Crystal & Symmetry & Case & Functional & Remark & ΔHf [eV/atom] \\
\hline
rhombohedral NiAl₆ & R-3 & - & PET-OMat-S (machine-learned potential) & - & -0.12 \\
orthorhombic CdSnHg₂Se₄ & Pmn2₁ & - & PBEsol & - & -0.25 \\
HfZrTaS6 & P312 & sheet, 1 layer & vdW-DF-cx & doubtful: it includes the strain energy of another functional's geometry & -1.49 \\
β-BaZrF₆ & - & - & PET-MAD-S 1.6 (machine-learned potential) & - & -4.19 \\